Calculated properties

Q: What does DFT (LDA) give for BaY2O4 in Cmcm (remark: doubtful: it includes the strain energy of another functional's geometry)?
A: The formation enthalpy is -3.7 eV/atom.

Q: What does DFT-PBEsol give for BaCaSn in P4/nmm?
A: The elastic modulus C$_{44}$ is 13.54 GPa, the isotropic Poisson ratio (VRH) is 0.261, the longitudinal wave velocity of the polycrystalline aggregate is 3.397 km s⁻¹, the polycrystalline transverse sound velocity is 1.932 km s⁻¹, the θ$_D$ from elastic constants is 191.4 K and the hole eff. mass (directional harmonic avg.) is 0.286 m0.

Task: estimate the hybrid DFT (HSE06) result for ordered Ge$_{0.4}$Si$_{0.6}$ in #74.
Answer: calculated direct band gap 0.993 eV

Q: What does DFT-PBEsol give for In4P2AsSb in P3m1?
A: The formation enthalpy is -0.1 eV/atom.

Q: What does r²SCAN+D3(BJ)-ATM give for 2H-YCuO2 in P63/mmc?
A: The static dielectric constant is 10.

Q: What does DFT (LDA) give for L10 NiFe (-3% uniaxial deformation along [100])?
A: The density of states within about 0.2 eV of the Fermi energy is 0.905 states/eV per atom, the Fermi velocity averaged over the Fermi surface is 3.398 10⁵ m/s, the spin polarization near E$_F$ is 3.79 %, the max. atomic spin moment m$_s$ is 2.188 Bohr magnetons and the axial stress under uniaxial loading (tensile positive) is -12.49 GPa.
When unstrained Fe0.5Ni0.5 (alloy, Fm-3m) is measured, the ordered moment is 2.6 μB (for Fe, neutron diffraction and magnetometry).

Q: What does DFT (r2SCAN) give for NaClF$_2$ in #166?
A: The volume is 17 Å³ per atom.

Task: estimate the HSE06+BSE result for ordered Mg$_{0.25}$Zn$_{0.75}$O in #65.
Answer: n$_{BSE}$(589 nm) 2.091